reaction RuCl2(CO)3* → RuCl2(CO)2* + CO* on Al-terminated RuAl(100) precovered with 5.6 CH3 per nm², 1.07 nm² cell | optB88-vdW//rev-vdW-DF2 (remark: the same calculation in rev-vdW-DF2 missed its lab check on clean surfaces' barriers; the layer rearranges into a higher form than its reference, and a lower one may exist; it binds differently on the clean surface) | ΔΔE_TS (covered − clean, each vs. gas phase): 1.92 eV
silanol-terminated SiO2 (α-cristobalite, (101) face) with 4.9 single ≡Si–OH sites per nm², O atom (in C10H24N3O3W; bonded to H and O; accepting 2 H bonds from O, donating an H bond to O) of the adsorbed product of the step O-W(NtBu)2(NMe2)* + O3 → O-W(NtBu)2(NMeCH2-OOOH)* (earlier: W(NtBu)2(NMe2)2 binds at O-H and loses NMe2 as HNMe2), coverage 0.61 per nm² | PBEsol ΔSCF on r2SCAN+rVV10 geometries (remark: its lab check passed, but had no case like this; the product may have lower forms; less sure, as electrons probably drifted into a level that the hole pulls down) | BE(O 1s) relative to E_vac of the surface prior to adsorption (single-line experimental calibration): 539.23 eV | oxygen 1s core-electron binding energy shift (ΔCEBE) from the same level in the substrate: 1.29 eV
WC (P-6m2), randomly distributed Cu_W substitutional defects, 11.8 per 100 lattice sites, or 24% of the W sites | PBEsol | ρ: 13.7 g/cm³ | ΔV/V0 vs. the defect-free crystal with equal site count (uncertainty ≥ 0.5 percentage points): -1.1 %
surface-hydroxylated m-ZrO2(-111) (4.5 OH_br/nm²), Hf atom (in C16H41HfN4; bonded to 4 N, and to O of the surface) of reacted Hf(NEt2)4 (turned into C16H41HfN4 (with H from the slab, on O)), coverage 0.56 per nm² | r2SCAN+rVV10 (remark: other products may be lower) | min. Hf-N bond distance: 2.03 Å | d_max(Hf–N): 2.40 Å | Hf–O bond length to the surface: 2.16 Å | z − z(top heavy atom of the adsorbate-free surface): 3.0 Å
H-covered AlN(0001)-2×2 with N adatoms, neutral As atom on N's site, 1.00 nm² cell | RPBE//r2SCAN+rVV10 (remark: r2SCAN+rVV10 missed its lab check; includes a rearrangement of the surface) | segregation energy from the sixth atomic layer to an adatom's place (negative if favourable): -4.44 eV | segregation energy from the sixth atomic layer to the second atomic layer (negative if favourable): -4.45 eV | segregation energy from the sixth atomic layer to the fourth atomic layer (negative if favourable): -0.39 eV
amorphous In-Ga-Zn-O (In:Ga:Zn = 1:1:2), Zn atom (bonded to 4 O; 2.43 Å from the defect) at interstitial H (charge +1; as a hydroxyl; nearest metals Zn at 2.4 Å, In at 2.6 Å, In at 2.7 Å, Zn at 2.9 Å and Zn at 3.0 Å) | r2SCAN (remark: such values missed their lab check; a learned potential made the glass; the sign means little, as η is near 1) | electric quadrupole interaction constant C_Q(⁶⁷Zn): -16.2 MHz | EFG tensor asymmetry: 0.93
anatase (TiO2), Cu-for-Ti substitution, net spin 2 μB at charge -1 and 1 μB at charge -2 | HSE06 (remark: the host also self-traps holes; such energies were too low in their lab check) | vertical luminescence energy for valence-band hole capture, initial defect charge -2: 0.54 eV | vertical valence-band-to-defect transition energy, initial charge -1: 2.59 eV
Ta(cyclo[CCHCHCHCH])(CO)4 adsorbed on N-terminated ε-TaN(10-11) | rev-vdW-DF2 (remark: an adsorbate's ring lies on the surface, and has nearly left its metal; some starts fell apart, so it may be short-lived) | net Bader charge of the adsorbate: -2.08 e | work function change upon adsorption at one adsorbate per 1.96 nm²: 0.21 eV | top harmonic vibrational frequency of the adsorbed species: 3145 cm-1
AlN, complex formed by a Si-for-Al substitution and an Al vacancy, net spin 2 μB at charge 0 and 1 μB at charge -1 | HSE06 (remark: such energies were too low in their lab check) | classical (Franck-Condon) emission energy for radiative electron capture at charge 0: 2.92 eV | vertical optical ionization energy, electron to the conduction band, initial charge state -1: 4.26 eV | vertical luminescence energy for valence-band hole capture, initial defect charge -1: 1.33 eV | vertical valence-band-to-defect transition energy, initial charge 0: 2.68 eV
monoclinic HfO2 (P21/c), complex formed by a Mg-for-Hf substitution and an O vacancy, on the O site with 3 Hf neighbours at a mean 2.08 Å, net spin 0 μB at charge +2 and 1 μB at charge +1 | HSE06 (remark: one charge is never the lowest (negative U); such energies were too low in their lab check) | classical (Franck-Condon) emission energy for radiative electron capture at charge +2: 0.51 eV
amorphous oxide of In and Zn in the atomic ratio 1:5, O atom (bonded to 2 In and 2 Zn; 3.73 Å from the defect) at interstitial H (charge -1; as a hydroxyl; nearest metals Zn at 2.4 Å, Zn at 2.4 Å, Zn at 2.5 Å, Zn at 2.6 Å and Zn at 2.6 Å) | LAK on r2SCAN geometries (remark: such values missed their lab check; a learned potential made the glass; it may ionize in a larger cell; metals trap two of the electrons, and in HSE06 such forms are almost never as stable as charge +1; includes a lasting rearrangement of the glass) | ¹⁷O QCC (C_Q): 2.65 MHz
F hopping along the Ir/TiN coincidence interface (Ir(111) ∥ TiN(111), N-terminated), matched at 16:13 surface cells, rotated by 13.9°, TiN strained by 0.8% and 0.8% | PBEsol (remark: the same calculation in r2SCAN missed its lab check; an idealized interface) | F_i migration barrier, [-101] direction: 1.93 eV | F_i migration barrier, [1-21] direction: 1.93 eV
the reaction AlH3(N(CH3)3)* → AlH3* + N(CH3)3* on Ir(111) precovered with 1.9 hfac per nm², 1.61 nm² cell, hfac: hexafluoroacetylacetonate | optB88-vdW//rev-vdW-DF2 (remark: the same calculation in rev-vdW-DF2 missed its lab check on clean surfaces' barriers; it may split as it lands; the barrier may be too high, as the path starts above the reactants' lowest state; only an estimate, as no saddle converged; further bonds break past the saddle) | barrier height from the adsorbed reactant to the transition state: 2.32 eV
Pd2Al3 (P-3m1), isolated [2-1-10] wire in vacuum, 1.2 nm in diameter,, 30 atoms per repeat, as Al18Pd12 | r2SCAN | density of states at the Fermi level: 0.331 states/(eV atom)
shorted SrRuO3(001)/PbTiO3(001)/SrRuO3(001) MFM stack (tetragonal P4mm ferroelectric, SrO electrode termination), 17 cation planes thick, ending in TiO2, cubic perovskite SrRuO3 strained to fit the film, abrupt single-domain model, with Nb in place of all the outermost cations at its top interface, polarized away from the top interface, reached by spontaneous reversal from the opposite polarity, planes counted from the interface that the polarization points away from | r2SCAN+rVV10 (remark: not checked against measurements) | out-of-plane polar offset Δz(cation–anion) at cation plane 7: 0.30 Å | out-of-plane polar offset Δz(cation–anion) at cation plane 8: 0.41 Å | out-of-plane polar offset Δz(cation–anion) at cation plane 9: 0.31 Å | out-of-plane polar offset Δz(cation–anion) at cation plane 10: 0.40 Å | out-of-plane polar offset Δz(cation–anion) at cation plane 11: 0.30 Å | out-of-plane polar offset Δz(cation–anion) at cation plane 12: 0.39 Å
amorphous oxide of Ga and Zn in the atomic ratio 2:1, O atom (bonded to 1 Ga and 2 Zn; 3.36 Å from the defect) at interstitial H (charge -1; as H on metal; nearest metals Ga at 1.6 Å, Ga at 2.7 Å, Zn at 2.8 Å, Zn at 3.0 Å and Ga at 3.0 Å) | LAK on r2SCAN geometries (remark: such values missed their lab check; a learned potential made the glass; usually not the lowest form at this charge; includes a lasting rearrangement of the glass) | ¹⁷O QCC (C_Q): 4.91 MHz
amorphous oxide of Ga and Zn in the atomic ratio 1:1, Ga atom (bonded to 4 O; 3.34 Å from the defect) at an O vacancy (charge 0; the missing O was bonded to 2 Ga and 1 Zn; nearest metals Zn at 1.5 Å, Ga at 1.6 Å, Ga at 2.5 Å, Zn at 3.0 Å and Ga at 3.3 Å) | r2SCAN (remark: such values missed their lab check; a learned potential made the glass) | ⁷¹Ga C_Q: -10.9 MHz | EFG tensor asymmetry: 0.55
first intermediate for Si-Ge bond breaking with aqueous NH2O⁻ as the etching species (SiGe represented by the SiH(OH)2-GeH3 cluster), 3 further explicit waters, etchant at 1 mol/L, associative path; at this point: adduct | ωB97M-V/SMD//B3LYP-D4 | Wiberg bond order (WBO) of the silicon–germanium bond to the leaving group: 0.83 | IAO-derived charge of the silicon center: 1.30 e | leaving Ge atom charge (IAO): 0.08 e
the aqueous oxidation of the Si-Si bond of Si(OH)3-Si(OH)3 (a cluster model of silicon) by HO2⁻, 3 further explicit waters, etchant at 1 mol/L, multistep oxidation | PBE0-D3(BJ)/SMD//B3LYP-D4 (remark: this method missed its lab check) | ΔG(separated reactants → reactant complex) at 25 °C: -20.7 kJ/mol | G_rel of the Si–O bond-forming, H-transfer transition state TS1 (25 °C, zero at separated reactants): 7.0 kJ/mol | intermediate Gibbs free energy w.r.t. reactants at infinite separation (unbroken bond, 25 °C): -4.6 kJ/mol | relative Gibbs energy of TS2 at 25 °C (forming Si–O, breaking Si–Si and O–O, 2 H transfers, separated reactants = 0): 8.1 kJ/mol | Gibbs free energy change from the separated reactants to the product complex at 25 °C: -603.5 kJ/mol
amorphous Ga2O3, O atom (bonded to 3 Ga; 2.81 Å from the defect) at an O vacancy holding one H (charge +1; as H on metal; the missing O was bonded to 3 Ga; nearest metals Ga at 1.9 Å, Ga at 1.9 Å, Ga at 2.2 Å, Ga at 3.2 Å and Ga at 3.4 Å) | LAK on r2SCAN geometries (remark: such values missed their lab check; a learned potential made the glass) | ¹⁷O QCC (C_Q): 4.80 MHz
bare (100) surface of ZrN, ordered monolayer of the phosphonic acid C12H27O3P (R-PO(OH)2 → RPO3H* + ½ H2, R = dodecyl) | rev-vdW-DF2 (remark: not checked against measurements; a small difference, which magnifies errors) | differential reaction energy per molecule from 3.18 to 3.82 molecules/nm² (negative = favorable): -4.9 eV | differential reaction energy per molecule from 3.82 to 4.77 molecules/nm² (negative = favorable): -4.7 eV
amorphous In-Ga-Zn oxide (In:Ga:Zn = 1:4:1), O atom (bonded to 3 Ga at 1.84 to 2.00 Å), defect-free, quenched sample 3 | LAK on r2SCAN geometries (remark: such values missed their lab check; a learned potential made the glass) | ¹⁷O QCC (C_Q): 4.98 MHz
Ge(100)-2×1 with the dangling bond of every dimer atom saturated by one Br, etch step (*Ge)2(*GeBr)GeBr + HF(g) → (*Ge)2(*GeBr)GeF + HBr(g) (HF replacing Br), 1.28 nm² cell | r2SCAN+rVV10 | vibrational zero-point correction to ΔE‡ with respect to the pre-reaction adsorption complex: -0.12 eV | zero-point energy correction to the TS energy with respect to the isolated reactants: -0.06 eV | zero-point vibrational energy (ZPVE) correction to the pre-reaction adsorption energy: 0.05 eV | ZPE correction to the reaction energy (separated reactants → separated products): -0.05 eV
BiSbTe3 (P2/m), vanadium-for-Sb substitution, an ordered alloy | r2SCAN+rVV10 | shortest V–Te separation, defect charge 0: 2.81 Å | vanadium displacement from the lattice site in the 0 charge state: 0.16 Å | shortest V–Te separation, defect charge -1: 2.85 Å | vanadium displacement from the lattice site in the -1 charge state: 0.18 Å
CuAl2 (I4/mcm), randomly distributed Ru_Cu substitutional defects, 2.9 per 100 lattice sites, or 9% of the Cu sites | PBEsol | ρ: 4.59 g/cm³ | ΔV/V0 vs. the defect-free crystal with equal site count (uncertainty ≥ 0.5 percentage points): 0.6 %
theta-Al2O3 (C2/m), N on O's site, on the O site with 3 Al neighbours at a mean 1.79 Å, net spin 0 μB at charge +1 and 1 μB at charge 0 | HSE06 (remark: a lower electronic state was found; such energies were too low in their lab check) | classical (Franck-Condon) emission energy for radiative electron capture at charge +1: 0.73 eV | vertical valence-band-to-defect transition energy, initial charge +1: 5.85 eV
first transition state for cleavage of the Si–Ge bond in the SiGe cluster model Si(GeH3)(OH)F-GeH3 by OH⁻ in aqueous solution, 3 further explicit waters, etchant at 1 mol/L, associative path; at this point: Si-O forms and 2 H transfers | B3LYP-D4/C-PCM | Si–Ge_LG distance (LG: leaving group): 2.393 Å | imaginary frequency (absolute value): 609 cm-1 | Si-O distance (forming bond): 2.721 Å | entering group–reaction centre–leaving group angle: 75 deg
amorphous oxide of In and Ga in the atomic ratio 1:2, Ga atom (bonded to 4 O; 1.79 Å from the defect) at an O vacancy (charge +2; the missing O was bonded to 1 In and 2 Ga; nearest metals Ga at 1.8 Å, In at 2.1 Å, Ga at 2.6 Å, Ga at 3.2 Å and In at 3.3 Å) | r2SCAN (remark: such values missed their lab check; a learned potential made the glass; includes a lasting rearrangement of the glass) | ⁷¹Ga C_Q: 20.0 MHz | EFG tensor asymmetry: 0.27
the aqueous cleavage of the Si-C bond of SiF3-CH2SiH3 (a cluster model of SiC or SiCO) by F⁻ with NH4⁺, 3 further explicit waters, etchant at 1 mol/L, its parts already together, an alternative to the lowest path found, associative path | LC-ωPBE-D3(BJ)/SMD//B3LYP-D4 (remark: this method missed its lab check; rough, as a constrained structure stands in for a saddle) | Gibbs free energy barrier at 25 °C (largest rise from the reactants or any preceding minimum): 130.6 kJ/mol
TiN(111) with a full NH adlayer extending the nitrogen sublattice, Cl atom (bonded to Ti of the surface; accepting an H bond from N; one of 2 alike) of reacted Cl2 (split into 2 × Cl (on Ti)), coverage 1.08 per nm² | r2SCAN ΔSCF on r2SCAN+rVV10 geometries (remark: not checked against measurements; an idealized termination; other products may be lower) | Cl 2p3/2 XPS BE shift (ref. Cl bonded to Cl in Cl2 gas, adsorbate-free surface WF added): -7.44 eV | Cl 2p3/2 BE shift due to initial-state effects (reference: Cl attached to one Cl in an isolated Cl2 molecule, after addition of the work function of the surface without adsorbate): -4.73 eV | core-hole relaxation part of the work-function-corrected ΔEB(Cl 2p3/2) w.r.t. Cl bound to a neighbouring Cl in gas-phase Cl2 (adsorbate-free surface's φ added): -2.71 eV
Si dangling bond back-bonded to three O atoms near the SiO2/Si(110) interface, 4.3 Å into the amorphous SiO2 from interface 2, total charge 0, reaction: Si• + NH3 → Si-NH2 + H | HSE06 + transition-state theory with a kT/h prefactor (remark: one path at one site in one model; the bonds that change differ from those named; an end point may not be fully relaxed; not checked against measurements) | log10 of the backward rate constant in s⁻¹, including ZPE correction, at 125 °C: 7.8 | log10 of the backward rate constant in s⁻¹, including ZPE correction, at 400 °C: 10.1
AlH(CH3)/Al-terminated Al3Ta(110) with an Ta precoverage of 17.9 nm⁻², 1.4 nm² cell | rev-vdW-DF2 (remark: this method missed its lab check on clean surfaces; an adsorbed state may be short-lived) | formation energy relative to Al(s) and CH4(g): -1.77 eV | change in E_ads with respect to the pristine surface (positive = less strongly bound): -1.81 eV